Simulation summary

monoclinic Ga2O3, niobium substitutional on gallium, octahedral Ga site, charge state +1, 1 unpaired electron
functional: DFT-r2SCAN
5th to 6th shortest Nb–O interatomic distance: 2.16 Å
bond-stretching force constant k between Nb and its 5th through 6th closest O atoms: 4.1 eV/Å²